Calculated properties

| Compound | Symmetry | System | Functional | Remark | Energy relative to the P6̄m2 ordering with 50% unlike pairs [meV per atom] |
|---|---|---|---|---|---|
| Hf-Zr-Cu-Ga compound HfZrCu₂Ga₂ | P6̄m2 | P-6m2 order with 75% unlike pairs | r2SCAN | doubtful: the cells may differ in a second way, such as a distortion that only some of them made, so their differences needn't come from the stated change | -13.02 |